{"formula": "interstitial H at the Σ9 (221)[1-10] symmetric tilt grain boundary in fluorite CoSi2", "case": "2.36 solute atoms per nm²", "xc": "r2SCAN", "closest H-Co approach [angstrom]": 1.63, "closest H-Si approach [angstrom]": 1.94, "net Bader charge of the H solute atom [e]": -0.26, "grain boundary expansion relative to the clean boundary, measured along the boundary normal [angstrom]": 0.02}